First-principles data

With r2SCAN with a full core hole, we obtain for a hydroxyl's O at interstitial H (charge +1) in a-InGaZnO (In:Ga:Zn = 10:1:1) (remark: such values missed their lab check; a learned potential made the glass; some sites aren't minima in HSE06; some sites include a lasting rearrangement of the glass) a centroid of the O K-edge X-ray absorption spectrum from 528 to 548 eV, broadened by 1 eV, aligned to the experimental peak of ZnO and averaged over the 7 O sites coordinated by 2 In and 1 Zn of 539.24 eV, a center of gravity of the O K-edge absorption from 528 to 548 eV (mean of the 13 sites coordinated to 3 In, 1 eV broadening, energy scale calibrated to the measured ZnO peak) of 539.32 eV, a ΔE_onset at the O K absorption edge (same atom, with defect minus without), mean over 28 sites of 2.00 eV, a defect-induced shift of the O K-edge XAS onset for the same atom (lowest of 28 sites) of 1.07 eV, a shift in the O K-edge onset energy relative to the same atom in the defect-free structure, highest value among 28 sites of 2.41 eV and a spread (1 s.d.) of the X-ray absorption onset shift at the oxygen K edge among 28 sites of 0.36 eV.

With HSE06 ΔSCF on r2SCAN geometries, we obtain for a defect pair of a N dopant on a Se site and an Al dopant on a Zn site (NSe–AlZn) in zincblende zinc selenide (charge 0, atom: Zn with 1 N at 2.02 Å and 3 Se at 2.53 to 2.55 Å, 2.0 Å from the defect) (remark: such values missed their lab check, which had only other elements) a Zn 2p core-level shift relative to the perfect crystal of -0.12 eV.

With HSE06 hybrid DFT, we obtain for a defect pair of H at an interstitial site and a Ge dopant on an Y site (Hᵢ–Ge(Y)) in C-type yttrium oxide (charge +1, spin 1/2, on the Y site with 6 O at a mean 2.28 Å, about C1 symmetry, nucleus: H with 1 O at 0.98 Å and 2 Y at 2.58 to 2.73 Å, part of the defect, 2.11 Å from the atom with the most spin) (remark: this charge is never the stable one) a ¹H HFC Axx (principal value of smallest magnitude) of 26.7 MHz, a median-magnitude eigenvalue of A(¹H) of -45.3 MHz and a largest-magnitude eigenvalue of A(¹H) of -46.5 MHz.

With HSE06 on r2SCAN geometries, we obtain for a Ga atom (bonded to 5 O at 1.86 to 2.13 Å) (the higher in coupling of 2 such) in amorphous ternary oxide containing gallium and zinc in a mole ratio of 5 to 1 (non-defective cell, melt-quench realization 8) (remark: such values missed their lab check; a learned potential made the glass) a C_Q (e²qQ/h) of ⁷¹Ga of -14.7 MHz.

With r2SCAN ΔSCF on r2SCAN+rVV10 geometries, we obtain for a surface Al atom (bonded to 3 N, and to N of the adsorbate; 1.7 Å below the adsorbate-free surface's top heavy atom) beside intact adsorbed HNMe2 on (0001) surface of AlN with three fluorine atoms for every four outermost aluminum atoms (surface concentration Γ = 1.00 nm⁻²) (remark: its lab check passed, but had no case like this; the slab has an unscreened polarization field; a bond of the surface opens) an Al 2p3/2 final-state shift vs. the substrate line of 0.15 eV.

Calculations on the reaction O-Ta(NMe2)4* + H2O → O-Ta(NMe2)3(OH)* + HNMe2 (co-reactant's ligand exchange; following O-H* + Ta(NMe2)5 → O-Ta(NMe2)4* + HNMe2; the grafted Ta is bonded to two O of the surface) on hydroxylated monoclinic ZrO₂(001), with 7.5 bridging OH per nm² (lateral cell size 1.07 nm²) with r2SCAN+rVV10 (remark: the saddle covers only a later part of the step) yield a change in zero-point energy from the adsorbed initial state to the transition state of -0.04 eV and a zero-point energy correction to the transition-state energy relative to the separated reactants of 0.07 eV.

With HSE06 hybrid DFT, we obtain for a defect pair of a Zr dopant on a Si site and a Sn dopant on a Si site (ZrSi–SnSi) in alpha-quartz silica (most stable geometry for each charge state) (remark: the pair may not be bound; not checked against measurements) a lowest eigenvalue of the elastic dipole tensor in charge state 0 (positive for lattice expansion) of 3.8 eV, an intermediate eigenvalue of the elastic dipole tensor in charge state 0 (positive for lattice expansion) of 4.9 eV and a maximum eigenvalue of the elastic dipole tensor Pij for q = 0 (positive = expansive) of 12.4 eV.

Calculations on Mg GB diffusion in bcc Mo (along the Σ3(111)[11̄0] STGB) with r2SCAN meta-GGA (remark: this method missed its lab check) yield an energy of Mg in the substitutional position above its ground-state configuration there of 0.00 eV, an energy of the Mg–vacancy complex on Mo sites above the most stable Mg configuration there of 0.98 eV and a ΔE of the Mg interstitial or interstitialcy vs. the most stable Mg configuration there of 1.03 eV.

With r2SCAN meta-GGA, we obtain for Be on Ru's site in amorphous Ru80P20 (mean over sites) (remark: not checked against measurements; a learned potential made the glass; sites were chosen for an easy hop of the host's atom) an attractive interaction energy with a neighbouring Ru vacancy (negative if repulsive) of 0.03 eV.

Calculations on AlSb (F-43m) with Ge on 6.25% of the Al sites (1.1×10²¹ cm⁻³) (periodic array of neutral dopants, at the undoped r2SCAN+rVV10 lattice) with r2SCAN meta-GGA (remark: not checked against measurements) yield an average linear lattice strain if the cell were allowed to relax of 0.145 %, a dopant-induced linear strain normalized to dopant density of 1.35 Å³ and a theoretical change in Eg due only to the lattice strain from the dopants of 0.006 eV.

Calculations on a V atom (in C6H14O3V; bonded to 3 O, and to Si of the surface) of the adsorbed product of the step Si-H* + VO(OiPr)3 → Si-VO(OiPr)2* + iPrOH on Si(100)-(2×1), with one H on each dimer atom (coverage 0.85 per nm²) with r2SCAN on r2SCAN+rVV10 geometries (remark: the product may have lower forms) yield a V Bader charge (ground state) of 1.87 e.

With DFT-LDA, we obtain for perovskite-type BaTiO₃ in which lanthanum replaces 2 of the barium atoms and gallium replaces 2 of the titanium atoms in 8 formula units (single SQS realization, lattice and atoms fully relaxed at zero pressure, Cm, axes apc ≤ bpc ≤ cpc) (remark: not checked against measurements) a unit cell parameter a of 3.911 Å, a unit-cell dimension b of 3.921 Å, a c of 3.921 Å, a volume per formula unit of 60.13 Å³, an average inter-octahedral bond angle at the shared anions of 175.4 degrees and a max(abs(α − 90°), abs(β − 90°), abs(γ − 90°)) of 0.1 degrees.

Calculations on La on Si's site in Mo3Si [Pm-3n] (rich limits set by the pure elements or spontaneous vacancies, ignoring other compounds) with PBEsol on r2SCAN geometries (remark: not checked against measurements) yield a dissolution energy of La from bulk La (Mo-rich) of 4.85 eV and a dissolution energy of La from bulk La (Si-rich) of 6.33 eV.

Calculations on an O atom (bonded to 2 Ga and 1 Zn; to 1 In, 2 Ga and 1 Zn without the defect; 2.53 Å from the defect) at an O vacancy (charge +2; the missing O was bonded to 1 Ga and 2 Zn; nearest metals Zn at 2.1 Å, Ga at 2.1 Å, Zn at 2.9 Å, In at 2.9 Å and Ga at 3.1 Å) in amorphous InGaZnO4 (cooled at 3 K/ps) with HSE06 on r2SCAN geometries (remark: such values missed their lab check; a learned potential made the glass; includes a lasting rearrangement of the glass) yield a ¹⁷O quadrupole coupling constant (C_Q) of 6.67 MHz.

Calculations on an O atom (bonded to 3 Ga; 1.92 Å from the defect) at an O vacancy holding two H (charge +2; as one H on metal and a hydroxyl; the missing O was bonded to 1 In, 1 Ga and 1 Zn; nearest metals Ga at 2.0 Å, In at 2.2 Å, Zn at 2.2 Å, Ga at 3.2 Å and Ga at 3.8 Å) in a-InGaZnO (In:Ga:Zn = 1:4:1) with LAK on r2SCAN geometries (remark: such values missed their lab check; a learned potential made the glass) yield a ¹⁷O quadrupole coupling constant (C_Q) of 3.14 MHz.

With RPBE//r2SCAN+rVV10, we obtain for diamond(100)-(2×1), with one H on each dimer atom, after adsorbing 2.0 O per nm² (1.01 nm² cell) (remark: a rebuilt layer, which a real surface needn't reach; r2SCAN+rVV10 missed its lab check on level shifts) a surface-modification-induced change in vacuum level relative to the electrostatic potential at the slab center of 0.30 eV.

Calculations on a Ga atom (bonded to 4 O; 2.99 Å from the defect) at an O vacancy holding one H (charge +1; as H on metal; the missing O was bonded to 2 In, 1 Ga and 1 Zn; nearest metals Ga at 1.7 Å, In at 2.2 Å, In at 2.3 Å, Zn at 2.7 Å and Ga at 3.2 Å) in a-InGaZnO (In:Ga:Zn = 3:1:1) with HSE06 on r2SCAN geometries (remark: such values missed their lab check; a learned potential made the glass; includes a lasting rearrangement of the glass; the sign means little, as η is near 1) yield a C_Q (e²qQ/h) of ⁷¹Ga of 15.2 MHz.

Calculations on a Ga atom (with a share of the trapped electrons; neighbours O at 1.87, 1.88 and 1.92 Å; nearest metal Ga at 2.41 Å; 2.88 Å from the defect) at interstitial H (charge -1; as a hydroxyl; nearest metals Ga at 2.6 Å, Ga at 2.7 Å, Ga at 2.8 Å, Ga at 2.9 Å and Ga at 3.0 Å) in amorphous ternary oxide containing indium and gallium in a mole ratio of 1 to 5 with r2SCAN meta-GGA (remark: a learned potential made the glass; metals trap two of the electrons, and in HSE06 such forms are almost never as stable as charge +1; includes a lasting rearrangement of the glass) yield a ns(defect) − ns(no defect) within the same atom's sphere of 0.10.

With r2SCAN meta-GGA, we obtain for a defect pair of an O dopant on an As site and a Ga-on-As antisite (OAs–GaAs) in zincblende gallium arsenide (most stable geometry for each charge state) (remark: the spin is unsure) a lowest eigenvalue of the elastic dipole tensor in charge state +1, with the Fermi level at the VBM (positive for lattice expansion) of -14.1 eV, an intermediate principal component of the defect elastic dipole in charge state +1, Fermi energy at the valence-band maximum, positive for a defect that expands the host of -5.9 eV and a P_max(q = +1, EF = E_VBM), largest eigenvalue of the elastic dipole tensor (positive = expansion) of 7.3 eV.

With r2SCAN+rVV10//rev-vdW-DF2, we obtain for the dissociation of AlH(CH₃)₂* into Al(CH₃)₂* and H* on the Al-terminated RuAl(100) surface precovered with 14.9 Al atoms/nm² (lateral cell area: 1.07 nm²) (remark: this method puts whole depositions too far uphill; the layer is metastable) a reaction energy with each species adsorbed separately of 0.14 eV.

Calculations on the aqueous cleavage of the Ge-Si bond of Ge(OH)2-Si on an edge of a ten-atom cage cut from silicon and capped with H, as on a (100) face, with Si elsewhere (a cluster model of SiGe) by water (3 additional explicit water molecules, pure water, direct pathway without an adduct) with B3LYP-D4/C-PCM (remark: this method missed its lab check; rough, as its top isn't a saddle; ωB97M-V's barriers for Ge and SiGe are far above those from measured etch rates) yield a Gibbs free energy increase at 25 °C between the two points that define the ωB97M-V barrier of 142.1 kJ/mol.

Calculations on N substituting for O near the a-SiO₂/a-InGaZnO₄ interface (d = 3.0 Å from interface 1 into a-InGaZnO₄, first shell 1 Ga / 1 In / 2 Zn) with HSE06 hybrid DFT (remark: one site in one model; a metastable level; the glass itself may hold the carrier; not converged with the cell's size; this method missed its lab check; includes rebonding) yield a Franck–Condon (vertical) transition level from charge 0 to -1, above Ev of a-InGaZnO₄ of 3.65 eV, an energy gained by relaxing the defect in charge state -1 from the geometry of charge state 0 of 1.90 eV, a Franck–Condon (vertical) transition level from charge -1 to 0, above Ev of a-InGaZnO₄ of 0.71 eV, an energy gained by relaxing the defect in charge state 0 from the geometry of charge state -1 of 1.04 eV and a total mass-weighted displacement, 0/-1 of 15.0 amu^½ Å.

With PBEsol ΔSCF on r2SCAN+rVV10 geometries, we obtain for a C atom (in C8H26HfN4; bonded to 3 H and N; C-N 1.46 Å) of reacted Hf(NMe2)4 (turned into C8H26HfN4 (with H2 from the slab, on O)) on a-Ta₂O₅ (4.7 OH/nm²) (surface concentration Γ = 0.79 nm⁻²) (remark: not checked against measurements; one small patch, and a learned potential made the glass; the surface is metastable, as it has a lower form; other products may be lower) a core-level C 1s binding-energy shift relative to C bonded to 3 H and N in gaseous Hf(NMe2)4, a mean over 8 such atoms of -1.16 eV.

With r2SCAN+rVV10, we obtain for an In dangling bond with two As and one O back bonds near the interface between HfO₂ and In-terminated InAs(001) (0.3 Å into the InAs from interface 1, the upper cation-terminated (001) face of InAs against HfO2, total charge 0, reaction: In• + NH3 → In-NH2 + H) (remark: one path at one site in one model; the released atom ends up bonded, not free; not checked against measurements) an Ea,rev of 0.86 eV.